| formula | case | theory | remark | segregation energy at the most favorable segregation site, referenced to the lowest-energy bulk Mo site (negative means segregation is favorable) [eV] |
|---|---|---|---|---|
| bcc Mo Σ9 (114)[11̄0] symmetrical tilt grain boundary containing W | solute concentration per unit boundary area: 1.19 nm⁻² | RPBE | the same calculation in r2SCAN missed its lab check; the solute's site lies off the boundary plane | 0.01 |